Simulation summary

When NiAsP [Cc, monoclinic] is calculated with r2SCAN+rVV10, the crystal density is 5.71 g/cm3, the E_hull (compound itself excluded from the hull) is 94 meV per atom and the cohesive energy is 4.12 eV/atom.
When CsNbO2F2 [P4/mmm, tetragonal] (gap: HSE06, wavelength: 589, thickness: 500) is calculated with r2SCAN+rVV10 with independent particles and HSE06's gap, at 589 nm, the refractive index at 589 nm (for photon energies below the direct gap) is 1.97 and the birefringence Δn at 589 nm for a photon energy below the direct gap is 0.382.